Computed values

crystal	space group	case	theory	H···A distance (A = nearest acceptor faced by O–H, here O) [angstrom]	O···O separation in the O–H···O contact with the nearest acceptor that the bond faces [angstrom]	angle at H between the donor O and the nearest acceptor (O) that the O-H group faces [°]
HfO2	Pca21	Ti on Hf's site next to interstitial H, charge 0, C1 symmetry, atom: the defect's H, with 1 O, 1 Ti and 1 Hf as neighbours	r2SCAN	2.07	2.75	125